First-principles data

Crystal  Space group  Case  Method  Energy relative to the unstrained structure [meV/atom]  avg. in-plane stress (+ = tension) [GPa]
trigonal CdHgSSe  P3m1, trigonal  +2% biaxial strain in the (0001) plane, other dimensions held  MACE-MPA-0 (machine-learned potential)  6.645  1.784